Simulation summary

thermal ALD growth of Mo on the Mo(111) surface by alternating (C5H5)2MoH2 and N2H4 pulses, doses: 10 Pa for 2 s then 100 Pa for 10 s, with 5 s purges
functional: a mean-field microkinetic model on r²SCAN+rVV10//rev-vdW-DF2 (worse than guessing on published processes)
remark: this model missed its lab check; the precursor already loosens a ligand as it lands; the model has no sink for the precursor's carbon, so any that stays limits growth; saturation is unsure, as dense layers rebuild the surface; no growth of Mo, with solid C favoured; that may be false, as this functional puts deposition too far uphill
net Mo gain per ALD cycle at a substrate temperature of 100 °C: 0.00 atoms/nm²
net Mo gain per ALD cycle at a substrate temperature of 200 °C: 0.00 atoms/nm²

MoF5/H2/NH3 thermal ALD of Mo2N on Mo/N-terminated β-Mo2N(001), doses: 10 Pa for 2 s then 100 Pa for 10 s then 100 Pa for 10 s, with 5 s purges
functional: a mean-field microkinetic model on optB88-vdW//rev-vdW-DF2 (worse than guessing on published processes)
remark: this model missed its lab check; the model lacks some of a nitride's states, so a lack of growth may be false; growth from the precursor alone may be false; saturation is unsure, as dense layers rebuild the surface; no growth of Mo2N; that may be false, as this functional puts deposition too far uphill
net Mo gain per ALD cycle at a substrate temperature of 100 °C: 0.00 atoms/nm²
net N gain per ALD cycle at a substrate temperature of 100 °C: 0.00 atoms/nm²
net Mo gain per ALD cycle at a substrate temperature of 300 °C: 0.00 atoms/nm²
net N gain per ALD cycle at a substrate temperature of 300 °C: 0.00 atoms/nm²

thermal atomic layer deposition of MoSi2 on the Si-terminated (112) surface of tetragonal MoSi2 using alternating Mo(N(CH3)2)4 and Si2H6 pulses, Mo(N(CH3)2)4 first, doses: 10 Pa for 2 s then 100 Pa for 10 s, with 5 s purges
functional: a mean-field microkinetic model on rev-vdW-DF2 (worse than guessing on published processes)
remark: this model missed its lab check; growth from the precursor alone may be false; the model has no sink for the precursor's carbon, so any that stays limits growth; saturation is unsure, as dense layers rebuild the surface; unlimited, CVD-like growth from an endless supply of gas, with solid MoC favoured
net Mo gain per ALD cycle at a substrate temperature of 300 °C: 160 atoms/nm²
net Si gain per ALD cycle at a substrate temperature of 300 °C: 310 atoms/nm²

thermal ALD of Mo5Si3 on Si-terminated Mo5Si3(110) from MoH2Cp2, then SiHCl3, then H2, doses: 10 Pa for 2 s then 100 Pa for 10 s then 100 Pa for 10 s, with 5 s purges
functional: a mean-field microkinetic model on optB88-vdW//rev-vdW-DF2 (worse than guessing on published processes)
remark: this model missed its lab check; the model has no sink for the precursor's carbon, so any that stays limits growth; some by-products' volatility is assumed; no growth of Mo5Si3, with solid SiC favoured; that may be false, as this functional puts deposition too far uphill
net Mo gain per ALD cycle at a substrate temperature of 200 °C: 0.00 atoms/nm²
net Si gain per ALD cycle at a substrate temperature of 200 °C: 0.00 atoms/nm²